Within r2SCAN+rVV10, 4Hb-TaS2 [P63/mmc] is found to have a nearest neighbours (Ta–S) of 2.46 Å.